Simulation summary

Q: What does hybrid DFT (HSE06) give for interstitial H in amorphous In-Ga oxide (In:Ga = 2:1) (180-atom sample no. 5, Fermi level at the conduction band minimum, against ½H2) (remark: a learned potential made the glass; not checked against measurements; includes a lasting rearrangement of the glass)?
A: The formation energy at the most stable site (charge -1, as a hydroxyl beside two trapped electrons) is 0.57 eV.

Task: estimate the DD-PBE0 result for an O vacancy in amorphous InGaZnO4 (168-atom sample no. 7) (remark: a learned potential made the glass; not checked against measurements; corrected for the glass's own relaxation).
Answer: long-range migration barrier from the deepest site (charge +2) 1.57 eV

Task: estimate the DFT (r2SCAN) result for wurtzite-type AlN with boron substituted on 16.7% of the cation sites ((0001) film, -2% biaxial strain, one Al₄₀B₈N₄₈ SQS) (remark: not checked against measurements).
Answer: lattice constant a 2.961 Å and lattice constant c 4.921 Å

Q: What does PBEsol ΔSCF on r²SCAN geometries give for an O atom (bonded to 3 Al at 1.78 to 1.88 Å; 5.2 Å into the amorphous Al2O3 from the electrode's outer plane) in a stack of metal-insulator-metal structure with W(110) electrodes and an amorphous Al₂O₃ dielectric (remark: atoms' shifts narrowly missed their lab check; one small model of the interface; the stack has a lower, rebuilt form; the oxide's binding energies are probably too high)?
A: The core-level O 1s binding energy (from the Fermi level, calibrated to one measured line) is 532.55 eV.

Task: estimate the r²SCAN+rVV10 result for a free-standing (1̄11) slab of monoclinic (P21/c) ZrO₂ with 5 cation layers (3 HCl adsorbed on each surface per 44 Å² cell) (remark: not checked against measurements).
Answer: change from the bulk in the spacing between cation layers 1 and 2 (counted from the surface, mean of both faces) 0.3 % and change from the bulk in the spacing between cation layers 2 and 3 (counted from the surface, mean of both faces) 0.5 %

Task: estimate the transition-state theory on ωB97M-V//r²SCAN+rVV10 result for trimethoxy(phenyl)silane adsorbed on amorphous Al₂O₃ surface with an OH density of 7.2 nm⁻² (A = 2.22 nm², P = 10 Pa) (remark: not checked against measurements; one patch of a glass that a learned potential made; the slab has a lower form).
Answer: log10 of the equilibrium fractional coverage by the intact molecule, ignoring reactions (250 °C) -0.8

Task: estimate the RPBE//rev-vdW-DF2 result for the reaction Ru(chd)(CO)3* → Ru(CO)3* + chd* on Ru/Si-terminated CsCl-type RuSi(110) (chd: 1,3-cyclohexadiene) (remark: this method puts whole depositions too far uphill).
Answer: reaction energy (each species adsorbed separately) -0.85 eV

Task: estimate the binary-encounter-Bethe (BEB) theory on Hartree-Fock orbitals with an ωB97M-V threshold result for gaseous PbCl4 (name: lead tetrachloride) (remark: not checked against measurements; too low, as an outer core shell is left out).
Answer: peak total electron-impact ionization cross section 15.2 Å² and electron energy at the peak of the ionization cross section 69 eV

Task: estimate the LC-ωPBE-D3(BJ)/SMD//B3LYP-D4 with no outer waters result for the aqueous conversion of [Ni(C2H6O7P2)(H2O)4] (octahedral, triplet, ligand bound by 2 phosphoryl O, protonated at alcohol O and phosphoryl O ×2) to [Ni(C2H6O7P2)(H2O)3] (octahedral, triplet, ligand bound by 1 alcohol OH and 2 phosphoryl O, protonated at coordinated alcohol O and phosphoryl O ×2) (balanced by liquid water; ligand, in any protonation state: 1-hydroxyethane-1,1-diphosphonate) (remark: not checked against measurements).
Answer: standard Gibbs energy change at 25 °C 4.6 kJ/mol

Q: What does r²SCAN+rVV10 give for H2 adsorbed on a full inhibitor layer of CF3COOH (bound by CF3COOH + OH* → C2O2F3* + H2O; 0.7 per nm²) on methyl-functionalized amorphous SiO₂ (model of SiOCH) with 2.8 Si-CH₃/nm² and 1.4 OH/nm² (cell footprint 1.45 nm²) (remark: this method missed its lab check on layers' densities and losses; one patch of a glass that a learned potential made; the slab may have a lower form)?
A: The molecular adsorption energy (negative if bound) is -0.08 eV.

Task: estimate the ωB97M-V//r²SCAN+rVV10 result for the reaction [C6H4N3]* + HfCl4 → Cl* + [C6H4N3]HfCl3 at a full inhibitor layer of benzotriazole (bound by benzotriazole + NH2* → C6H4N3* + NH3; 3.4 per nm²) on NH₂/NH-terminated amorphous Si₃N₄ (4.3 NH₂/nm², 4.3 NH/nm²) (cell footprint 1.16 nm²) (remark: not checked against measurements; its edge-sharing tetrahedra may be unusually reactive; one patch of a glass that a learned potential made; the slab has a lower form).
Answer: transition-state energy (relative to the separated reactants) 1.02 eV, activation barrier (from the adsorbed state) 1.79 eV, reaction energy (from the separated reactants to the adsorbed products) -0.49 eV and reaction energy (from the separated reactants to the separated products) 0.33 eV

Task: estimate the r²SCAN ΔSCF on r²SCAN+rVV10 geometries result for a C atom (in CH3; bonded to 3 H, and to 3 Ru of the surface) of reacted AlMe2Cl (split into CH3Al (on Ru), CH3 (on Ru) and Cl (on Ru)) on bare Ru(0001) (coverage 0.99 per nm²) (remark: its lab check passed, but had no case like this; other products may be lower).
Answer: core-level C 1s binding energy (from the Fermi level, calibrated to one measured line) 284.11 eV

Q: What does r²SCAN ΔSCF on r²SCAN+rVV10 geometries give for a Cl atom (bonded to Mo) of intact adsorbed MoOCl4 on bare NiSi(010), in the setting Pnma, whose b is the shortest axis (coverage 0.89 per nm²) (remark: not checked against measurements; the thin slab distorts; the surface is metastable, as it has a lower form; at best metastable, as a reacted form is lower)?
A: The initial-state part of the Cl 2p3/2 shift (relative to Cl bonded to Mo in gaseous MoOCl4, after adding the adsorbate-free surface's work function) is -1.64 eV.

Task: estimate the RPBE//r²SCAN+rVV10 result for the etch step *IrF4 + *F → IrF5(g) (the Ir is an adatom, and takes F from the terrace) on Ir(111) with 1.0 F per nm² on its terrace (1.02 nm² cell) (remark: not checked against measurements; a higher saddle may lie on the way; other bonds change too; the open-shell product is less sure).
Answer: overall barrier (largest rise from any state to a later one, desorption included) 2.04 eV

Task: estimate the r²SCAN+rVV10 result for one triplet O2 molecule in hydrogenated amorphous SiC with 42 atomic percent hydrogen (simulated as Si₄₀C₄₄H₆₀) (at rest in the lowest-energy site of one cell, centered 2.45 Å from the nearest atom of the pristine glass, shortest contact O–H 2.41 Å) (remark: the glass is a bond-switching model; the search can miss sites where the gas takes an electron or reacts).
Answer: harmonic wavenumber of the guest with the glass held still (highest mode) 1600 cm-1, harmonic wavenumber of the guest with the glass held still (2nd highest mode) 120 cm-1, harmonic wavenumber of the guest with the glass held still (3rd highest mode) 110 cm-1, harmonic wavenumber of the guest with the glass held still (4th highest mode) 80 cm-1, harmonic wavenumber of the guest with the glass held still (5th highest mode) 60 cm-1 and harmonic wavenumber of the guest with the glass held still (6th highest mode) 40 cm-1

Q: What does ωB97M-V//ωB97X-D3(BJ) give for gaseous Ge(OH)4 (name: tetrahydroxygermane)?
A: The change in the cation's energy on relaxing from the neutral's geometry is -0.97 eV.